Computed values

We ran r²SCAN on Ga1 Hf1 Mo8 (C2/m, monoclinic) (without spin polarization) and found that its E_f is -0.04 eV per atom.